Computed values

Q: What does r2SCAN meta-GGA give for Li2Pd5F12 (space group R-3)?
A: The calculated energy band gap is 1.8 eV.